## Y8Bi3SbTe4 (R-3m), Br substituting for Te (site 1 of 2), 1 in 8
OFR2 results
electronic DOS in a window of about ±0.4 eV centered on the Fermi energy: 0.466 states/eV per atom

## Ta₄Mo₃Ir (Pmmm, orthorhombic)
r²SCAN results
remark: doubtful: the average over energy may be far from the value at the Fermi level itself, and can even change the other way
electronic DOS in a window of about ±0.4 eV centered on the Fermi energy: 0.519 states/eV per atom

## Y₂TeS (P6₃/mmc, hexagonal), substitutional N impurity at the S site, 1 in 8
WC results
electronic DOS in a window of about ±0.4 eV centered on the Fermi energy: 0.316 states/eV per atom

## SrTa2Nb2O6 (P4/mmm), neutral O vacancy (2-fold site), 33-atom cell
HSE results
electronic DOS in a window of about ±0.4 eV centered on the Fermi energy: 0.171 states/eV per atom

## Mg2Sc2Au3Zn (P-4m2), Pb substituting for Mg, 1 in 8
OFR2 results
electronic DOS in a window of about ±0.4 eV centered on the Fermi energy: 0.467 states/eV per atom

## LaRh₂SiP (I4mm, tetragonal)
GGA-PBEsol results
electronic DOS in a window of about ±0.4 eV centered on the Fermi energy: 0.528 states/eV per atom

## SrRh₂O₆ (P-31m, trigonal), neutral interstitial Sr, 27-atom cell
r²SCAN results
electronic DOS in a window of about ±0.4 eV centered on the Fermi energy: 0.453 states/eV per atom
spin polarisation in the vicinity of the Fermi level: -48.43 %
total magnetization of the cell: 9.988 μ_B
max. atomic spin moment ms: 0.824 μ_B

## NbWS₂Se₂ (Cm, monoclinic), neutral S on the Se site (site 1 of 4), 24-atom cell
HSE06+D3(BJ) results
electronic DOS in a window of about ±0.4 eV centered on the Fermi energy: 0.295 states/eV per atom

## Au₅In (R32, rhombohedral), substitutional Pb impurity at the In site, 1 in 4
DFT-LDA results
remark: doubtful
electronic DOS in a window of about ±0.4 eV centered on the Fermi energy: 0.340 states/eV per atom

## Pd₃Au (I4/mmm, tetragonal)
MS-B86bl results
electronic DOS in a window of about ±0.4 eV centered on the Fermi energy: 1.426 states/eV per atom

## NbW (P4/nmm, tetragonal)
r²SCAN+SOC results
electronic DOS in a window of about ±0.4 eV centered on the Fermi energy: 0.675 states/eV per atom

## Zr₁₀Mo₁₀B₂C₁₃ (P1, triclinic), far pair
r²SCAN results
electronic DOS in a window of about ±0.4 eV centered on the Fermi energy: 0.434 states/eV per atom

## La₂Pt₈NiPd (P-6m2, hexagonal)
GGA-PBEsol results
electronic DOS in a window of about ±0.4 eV centered on the Fermi energy: 0.730 states/eV per atom
isotropic shear modulus μ (Hill approximation): 80.71 GPa
polycrystalline Young's modulus (Hill): 212.9 GPa
frequency of the highest optical mode at Γ in the computed cell: 273.7 cm-1
enthalpy of mixing ΔH_mix from the P6/mmm end members LaPt₄Ni and LaPt₄Pd: 15.63 meV/atom
νH: 0.319

## ScTi3As2 (I4mm)
MS-PBEl results
electronic DOS in a window of about ±0.4 eV centered on the Fermi energy: 0.779 states/eV per atom

## Y2AgZn4Al3 (P-4m2)
GGA-PBEsol results
remark: doubtful
electronic DOS in a window of about ±0.4 eV centered on the Fermi energy: 0.390 states/eV per atom

## PdIn (Pm-3m), Ru substituting for Pd, 1 in 16
r²SCAN results
electronic DOS in a window of about ±0.4 eV centered on the Fermi energy: 0.319 states/eV per atom

## Ca₆ZnAl (C2/m, monoclinic), neutral Ca monovacancy (13-fold site), 32-atom cell
HISS results
electronic DOS in a window of about ±0.4 eV centered on the Fermi energy: 0.639 states/eV per atom

## Nb₃O₂N (P4/mmm, tetragonal)
r²SCAN results
electronic DOS in a window of about ±0.4 eV centered on the Fermi energy: 0.213 states/eV per atom
enthalpy of mixing ΔH_mix from the Pm-3m end members NbO and NbN: -113.8 meV/atom

## Sr₂IrPt₃Ge₄ (C222, orthorhombic), substitutional La impurity at the Sr site, 1 in 6
rMS-RPBEl results
electronic DOS in a window of about ±0.4 eV centered on the Fermi energy: 0.453 states/eV per atom

## YNi₄In (F-43m, cubic), substitutional Fe impurity at the Ni site, 1 in 16
GGA-PBEsol results
electronic DOS in a window of about ±0.4 eV centered on the Fermi energy: 0.812 states/eV per atom
spin polarisation in the vicinity of the Fermi level: -10.71 %
max. atomic spin moment ms: 2.341 μ_B

## A15 V₃Pd (Pm-3n, cubic)
r²SCAN+SOC results
electronic DOS in a window of about ±0.4 eV centered on the Fermi energy: 1.268 states/eV per atom

## Sc₈BiSb₃S₄ (Fmm2, orthorhombic)
HSE results
electronic DOS in a window of about ±0.4 eV centered on the Fermi energy: 0.375 states/eV per atom
enthalpy of mixing ΔH_mix from the Pmmn end members Sc₂SbS and Sc₂BiS: 1.268 meV/atom

## Hf2ZrC3 (P-3m1), Nb substituting for Zr, 25% Nb
TM results
electronic DOS in a window of about ±0.4 eV centered on the Fermi energy: 0.183 states/eV per atom

## Fe₄CoAl (P4/mmm, tetragonal), neutral Fe monovacancy (14-fold site), 24-atom cell
optPBE-vdW results
electronic DOS in a window of about ±0.4 eV centered on the Fermi energy: 0.814 states/eV per atom
spin polarisation in the vicinity of the Fermi level: -35.32 %
total magnetization of the cell: 40.77 μ_B
max. atomic spin moment ms: 2.659 μ_B

## HfZr₂Ti₅N₄ (Pmm2, orthorhombic), substitutional O impurity at the N site (next to 1 Hf and 5 Ti), 1 in 12
HSE results
electronic DOS in a window of about ±0.4 eV centered on the Fermi energy: 0.366 states/eV per atom

## Ca2Rh4NiB4 (Fmmm), Au substituting for Rh (site 1 of 2), 1 in 12
r²SCAN+rVV10 results
electronic DOS in a window of about ±0.4 eV centered on the Fermi energy: 0.204 states/eV per atom

## FePdNi2N (P4/mmm), Al substituting for Fe, 1 in 6
HSE results
electronic DOS in a window of about ±0.4 eV centered on the Fermi energy: 0.230 states/eV per atom
spin polarisation in the vicinity of the Fermi level: -46.18 %
total magnetization of the cell: 22.95 μ_B
max. atomic spin moment ms: 3.253 μ_B

## Hf₃Ta₂NbC₆ (P-3m1, trigonal), substitutional Ti impurity at the Hf site (site 2 of 2), 1 in 9
GGA-PBEsol results
electronic DOS in a window of about ±0.4 eV centered on the Fermi energy: 0.279 states/eV per atom

## W₂RhAl₅ (P4/mmm, tetragonal), neutral Al monovacancy (next to 8 Al and 4 W), 32-atom cell
MS-PBEl results
electronic DOS in a window of about ±0.4 eV centered on the Fermi energy: 0.664 states/eV per atom

## GaAl₂N₂As (P1, triclinic), neutral Al monovacancy (next to 1 N), 24-atom cell
optB88-vdW results
electronic DOS in a window of about ±0.4 eV centered on the Fermi energy: 0.184 states/eV per atom

## WPd3 (Fmmm)
HSE results
electronic DOS in a window of about ±0.4 eV centered on the Fermi energy: 0.439 states/eV per atom

## Ti₂Zn₅Sn (Pbam, orthorhombic), substitutional Zr impurity at the Ti site, 1 in 8
r²SCAN+rVV10 results
electronic DOS in a window of about ±0.4 eV centered on the Fermi energy: 0.388 states/eV per atom